formula, space group, theory, "⟨d_NN⟩ (N site, 4-fold coordination) [Å]"
Mn2NCl, Pm, DFT (PBEsol), 1.851